Calculated properties

crystal & case & functional & remark & reaction energy (from the separated reactants to the product) [eV] \\
\hline
Si(100) (clean, p(2×2), buckled dimers) & etch step PF3(g) → F (on 1 Si) + PF2 (on 1 Si) (PF3 breaking its P-F bond), periodic slab with a lateral area of 1.18 nm² & HSE06-D3(BJ)//r²SCAN+rVV10 & not checked against measurements; its electronic state is in doubt & -1.71 \\